Computed values

Sn3Ge2 [R-3m] / DFT-r2SCAN / crystallographic density Dx: 5.53 g/cc / energy above the lowest-energy combination of other phases: 40 meV atom⁻¹ / cohesive energy of the solid: 3.47 eV atom⁻¹ / density of states at the Fermi level: 0.04 per eV per atom
Mn3Te4 [C2/m] / DFT-r2SCAN / crystallographic density Dx: 6.09 g/cc / energy above the lowest-energy combination of other phases: 46 meV atom⁻¹ / cohesive energy of the solid: 3.16 eV atom⁻¹ / density of states at the Fermi level: 0.40 per eV per atom
La3TiO6 [P-1] / r2SCAN+U / crystallographic density Dx: 6.34 g/cc / energy above the lowest-energy combination of other phases: 61 meV atom⁻¹
Ba2Au [P4/mmm] / DFT-r2SCAN / crystallographic density Dx: 5.42 g/cc / cohesive energy of the solid: 3.05 eV atom⁻¹ / density of states at the Fermi level: 0.562 per eV per atom
Bi2WO5(O2) [Pca21] / r2SCAN+rVV10 / crystallographic density Dx: 9.22 g/cc / energy above the lowest-energy combination of other phases: 106 meV atom⁻¹ / cohesive energy of the solid: 4.96 eV atom⁻¹
Bi2PtO6 [P21/c] / r2SCAN+rVV10 / crystallographic density Dx: 9.84 g/cc / energy above the lowest-energy combination of other phases: 83 meV atom⁻¹ / cohesive energy of the solid: 4.12 eV atom⁻¹
SrZnTe2 [Pmn21] / DFT-r2SCAN / crystallographic density Dx: 5.09 g/cc / energy above the lowest-energy combination of other phases: 37 meV atom⁻¹ / cohesive energy of the solid: 3.22 eV atom⁻¹
PtCuGe2 [Pnnm] / r2SCAN+rVV10 / crystallographic density Dx: 10.49 g/cc / energy above the lowest-energy combination of other phases: 38 meV atom⁻¹ / cohesive energy of the solid: 4.81 eV atom⁻¹ / density of states at the Fermi level: 0.32 per eV per atom
SrMn3HfN5 [Cmcm] / DFT-r2SCAN / crystallographic density Dx: 6.48 g/cc / energy above the lowest-energy combination of other phases: 114 meV atom⁻¹ / cohesive energy of the solid: 5.07 eV atom⁻¹ / density of states at the Fermi level: 0.20 per eV per atom
La4BeAl2SiO12 [I4/mmm] / DFT-HSE06 / crystallographic density Dx: 6.67 g/cc / energy above the lowest-energy combination of other phases: 113 meV atom⁻¹
W2OsC [R-3m] / DFT-r2SCAN / crystallographic density Dx: 18.22 g/cc / energy above the lowest-energy combination of other phases: 263 meV atom⁻¹ / cohesive energy of the solid: 7.76 eV atom⁻¹ / density of states at the Fermi level: 0.43 per eV per atom
YAu3O3 [C2/m] / DFT-r2SCAN / crystallographic density Dx: 11.37 g/cc / energy above the lowest-energy combination of other phases: 85 meV atom⁻¹ / cohesive energy of the solid: 4.67 eV atom⁻¹ / density of states at the Fermi level: 0.17 per eV per atom
TaMn2GeC2 [P63/mmc] / DFT-r2SCAN / crystallographic density Dx: 9.15 g/cc / energy above the lowest-energy combination of other phases: 108 meV atom⁻¹ / cohesive energy of the solid: 5.80 eV atom⁻¹ / density of states at the Fermi level: 0.28 per eV per atom
LaNbGe3 [P63/mmc] / DFT-r2SCAN / crystallographic density Dx: 7.18 g/cc / energy above the lowest-energy combination of other phases: -29 meV atom⁻¹ / cohesive energy of the solid: 5.07 eV atom⁻¹ / density of states at the Fermi level: 0.52 per eV per atom
MnCoB3 [Cmcm] / DFT-r2SCAN / crystallographic density Dx: 6.31 g/cc / energy above the lowest-energy combination of other phases: 28 meV atom⁻¹ / cohesive energy of the solid: 5.60 eV atom⁻¹ / density of states at the Fermi level: 0.30 per eV per atom
NiTiTe4 [P4/nbm] / r2SCAN+rVV10 / crystallographic density Dx: 6.53 g/cc / energy above the lowest-energy combination of other phases: 272 meV atom⁻¹ / cohesive energy of the solid: 3.57 eV atom⁻¹ / density of states at the Fermi level: 0.36 per eV per atom
ZrTiGe2N5 [P21/m] / DFT-r2SCAN / crystallographic density Dx: 5.54 g/cc / energy above the lowest-energy combination of other phases: 78 meV atom⁻¹ / cohesive energy of the solid: 5.59 eV atom⁻¹ / density of states at the Fermi level: 0.13 per eV per atom
Mg4SnO5 [C2/m] / r2SCAN+rVV10 / crystallographic density Dx: 4.38 g/cc / energy above the lowest-energy combination of other phases: 118 meV atom⁻¹ / cohesive energy of the solid: 5.09 eV atom⁻¹
SrRu2Te5 [P21/c] / DFT-r2SCAN / crystallographic density Dx: 7.01 g/cc / energy above the lowest-energy combination of other phases: 125 meV atom⁻¹ / cohesive energy of the solid: 3.90 eV atom⁻¹
AgInO(AsO4) [C2/c] / r2SCAN+rVV10 / crystallographic density Dx: 5.68 g/cc / energy above the lowest-energy combination of other phases: 86 meV atom⁻¹ / cohesive energy of the solid: 4.10 eV atom⁻¹
gray As [R-3m] / r2SCAN+rVV10 / crystallographic density Dx: 5.70 g/cc / energy above the lowest-energy combination of other phases: 0 meV atom⁻¹ / cohesive energy of the solid: 3.06 eV atom⁻¹ / density of states at the Fermi level: 0.08 per eV per atom; vs measured: density 5.73 g/cm³ (grey, 293 K), cohesive energy 285.3 kJ/mol
Nd2Pd3Sb4 [P4/nmm] / r2SCAN+rVV10 / crystallographic density Dx: 8.70 g/cc / energy above the lowest-energy combination of other phases: 25 meV atom⁻¹ / density of states at the Fermi level: 0.53 per eV per atom
AlCrO4F [P4122] / r2SCAN+rVV10 / crystallographic density Dx: 3.17 g/cc / energy above the lowest-energy combination of other phases: 14 meV atom⁻¹ / cohesive energy of the solid: 5.33 eV atom⁻¹
ScZrN [P4/mmm] / DFT-r2SCAN / crystallographic density Dx: 5.39 g/cc / energy above the lowest-energy combination of other phases: 56 meV atom⁻¹ / cohesive energy of the solid: 6.24 eV atom⁻¹ / density of states at the Fermi level: 0.50 per eV per atom
IrSb2O5 [Cc] / r2SCAN+rVV10 / crystallographic density Dx: 8.70 g/cc / energy above the lowest-energy combination of other phases: 100 meV atom⁻¹ / cohesive energy of the solid: 4.69 eV atom⁻¹ / density of states at the Fermi level: 0.18 per eV per atom
Y2Mn3Ge [R-3m] / DFT-r2SCAN / crystallographic density Dx: 5.84 g/cc / energy above the lowest-energy combination of other phases: 141 meV atom⁻¹ / cohesive energy of the solid: 3.94 eV atom⁻¹ / density of states at the Fermi level: 0.55 per eV per atom
LaFeSiH [Pnma] / DFT-r2SCAN / crystallographic density Dx: 5.46 g/cc / energy above the lowest-energy combination of other phases: 168 meV atom⁻¹ / cohesive energy of the solid: 4.35 eV atom⁻¹
Ge2IrO6 [P-3m1] / DFT-r2SCAN / crystallographic density Dx: 6.89 g/cc / energy above the lowest-energy combination of other phases: 268 meV atom⁻¹ / cohesive energy of the solid: 4.81 eV atom⁻¹ / density of states at the Fermi level: 0.14 per eV per atom
Ca3LaAlAs4 [P21/c] / DFT-r2SCAN / crystallographic density Dx: 4.12 g/cc / energy above the lowest-energy combination of other phases: 27 meV atom⁻¹ / cohesive energy of the solid: 4.17 eV atom⁻¹
Li3PdTe2 [Immm] / DFT-r2SCAN / crystallographic density Dx: 4.70 g/cc / energy above the lowest-energy combination of other phases: 192 meV atom⁻¹ / cohesive energy of the solid: 3.02 eV atom⁻¹ / density of states at the Fermi level: 0.28 per eV per atom
SnSi3 [P21/c] / DFT-r2SCAN / crystallographic density Dx: 3.49 g/cc / energy above the lowest-energy combination of other phases: 71 meV atom⁻¹ / cohesive energy of the solid: 4.24 eV atom⁻¹ / density of states at the Fermi level: 0.09 per eV per atom
iron monoboride (FeB) [Cmcm] / DFT-r2SCAN / crystallographic density Dx: 6.87 g/cc / energy above the lowest-energy combination of other phases: -51 meV atom⁻¹ / cohesive energy of the solid: 5.69 eV atom⁻¹ / density of states at the Fermi level: 0.46 per eV per atom; vs measured: FeB (Pnma): density 6.75 g/cm³